DFT results

tetragonal O4TiV (P-42_1m, #113), uniaxial [001] strain of -3%, laterally clamped
functional: PET-OMat-S (machine-learned potential)
strain-induced change in total energy: 11.89 meV per atom
applied uniaxial stress (σ > 0 for tension): -12.49 GPa

rhombohedral Bi3SbTe6 (R3m, #160), (0001) biaxial strain, ε = -1.5%
functional: rev-vdW-DF2
strain-induced change in total energy: 3.233 meV per atom
mean in-plane stress σ_∥ (positive = tensile): -0.961 GPa

Tl2Ga2SeTe3 (Fmm2), +2% biaxial strain in the (100) plane
functional: DFT-PBEsol
a-axis length: 6.599 angstrom
lattice constant b: 11.84 angstrom
cell length c: 11.99 angstrom
volumetric mass density: 7.158 g/cm³
⟨d_NN⟩: 2.741 angstrom
shortest Se–X distance (X in the first shell): 2.454 angstrom

Sn2SSe, sheet
functional: LAK
electron affinity (EA): 3.01 eV

monoclinic Ga3SSe2 (Cm, #8)
functional: SCAN
theoretical direct band gap: 1.423 eV

AuAl (Fd-3m)
functional: DFT-PBEsol
volumetric mass density: 11.07 g/cm³
⟨d_NN⟩: 2.794 angstrom
a-axis length: 6.453 angstrom
average distance from the Au site to its 8 nearest neighbors: 2.794 angstrom
lab value: AuAl (monoclinic B31, P21/m): density = 10.7 g/cm³

rhombohedral GeSi7 (R3m, #160), at the lattice parameters of SnSi7
functional: PET-OMat-S (machine-learned potential)
lowest zone-center optical phonon frequency (negative if imaginary): 82.49 1/cm

rhombohedral AlGaO3 (R3c, #161), (0001) biaxial strain, ε = +3.6%
functional: DFT (LDA)
remark: without LO-TO splitting
highest Γ-point phonon frequency: 671 1/cm

In5PAs4 (I-4m2), +1.5% uniaxial strain along [110]
functional: GFN1-xTB (tight binding)
cell volume per atom: 27.8 Å³ per atom

rhombohedral Al3O6V (R3, #146), (0001) biaxial strain, ε = +1%
functional: DFT-PBE
lattice strain perpendicular to the (0001) planes: -0.625 %

trigonal Te (P3_121, #152), +2.25% [1-100]/[11-20] shear strain
functional: DFT (LDA)
lowest zone-center optical phonon frequency (negative if imaginary): 77.80 1/cm

trigonal AuCu3Sn4 (P-3m1, #164), +2.4% [11-20]/[1-100] shear strain
functional: DFT (LDA)
mean density of states in a window of roughly ±0.2 eV centred on E_F: 0.354 states/eV per atom